First-principles data

At the PBEsol level, tetragonal MnCr₂CuN (manganese chromium copper nitride) [P4/mmm] shows a magnetic moment per atom of 0.2 μB per atom.
According to r²SCAN, monoclinic NaLiAg₂Sr₂S₄ [Cm] has a reciprocal of the direction-averaged inverse hole effective mass of 0.611 m₀, a largest normal-mode wavenumber at the simulation cell's Brillouin-zone center of 307.4 cm^-1 and a ΔE_mix vs. Cm NaLi₃Sr₂S₄ and Cm NaAg₃Sr₂S₄ of -4.715 meV atom⁻¹.
According to PBEsol, monoclinic SrCaAl₂Si₂O₈F₂ [C2] ((010) in-plane biaxial strain of -0.75%) has a static relative permittivity of 10.
At the WC level, trigonal InGaPAs [P3m1] ((10-10) in-plane biaxial strain of -1.6%) (remark: doubtful: the gap is so narrow that the bands may be crossed or inverted) shows a calculated E_g^dir of 0.026 eV.
According to r²SCAN+SOC, monoclinic InAl₂NP₂ [Cm] has a volume of 18 A^3/atom.
According to PET-OMat-S (machine-learned potential), orthorhombic In₂Ga₂As₃Sb [Cmm2] has a volume of 28 A^3/atom.
At the HSE06 level, monoclinic Na₂NiZnO₄ (sodium nickel zinc oxide) [P2/m] (-2.4% [100] uniaxial strain) shows a wavenumber of the lowest-lying optical phonon at the Brillouin zone centre (negative if imaginary) of 147.8 cm^-1.
At the r²SCAN+D3(BJ) level, rhombohedral Ga₃In₂S₂ (gallium indium sulfide) [R-3m] shows a calculated band-gap energy of 0.0 eV.